Computed values

We ran PBE+U on magnesium manganese selenide (MgMnSe2) (space group P-4m2, tetragonal) (under 0.5 GPa) and found that its net magnetic moment μ is 0.00 μB/atom.